r2SCAN on HSE06 geometries gives the S-Ca pair (S_N–Ca_Al) in wurtzite AlN (charge +1, spin 1/2, about Cs symmetry, nucleus: N with 3 Al at 1.89 to 1.97 Å and 1 Ca at 2.18 Å, with the most spin) (remark: in a test radical the isotropic part was over 25% off the all-electron value) an isotropic ¹⁴N hyperfine coupling a of 41.6 MHz and an axial ¹⁴N hyperfine coupling b (A∥ = a + 2b) of 32.4 MHz.
DD-PBE0 on HSE06 geometries predicts that the Zn-Be pair (Zn_Ga–Be_Ga) in wurtzite GaN (space group P63mc) (charge -1, spin 1/2, about C1 symmetry, nucleus: N with 1 Be at 1.81 Å, 2 Ga at 1.95 to 1.96 Å and 1 Zn at 2.30 Å, with the most spin) has an isotropic ¹⁴N hyperfine coupling a of 19.4 MHz, an axial ¹⁴N hyperfine coupling b (A∥ = a + 2b) of 30.3 MHz, a quadrupole coupling eQVzz/h of ¹⁴N of 4.49 MHz and a net spin on the atom (in its Voronoi cell) of 0.646 electrons.